monoclinic GeSi₃ in C2/m, #12 was studied in GW (G₀W₀@PBE), where its computed smallest direct gap equals 1.311 eV.

Mo2Ga in P63/mmc was studied in revPBE, where its volume equals 15.6 Å³ per atom.

Within GGA-PBEsol, cubic PbFe₂SnO₆ in Fm-3m, #225 is found to have a magnetic moment of 0.65 μB per atom.

BaCdOS in Cmcm was studied in r²SCAN+D3(BJ)-ATM (remark: doubtful: it includes the strain energy of another functional's geometry), where its formation energy equals -1.89 eV per atom.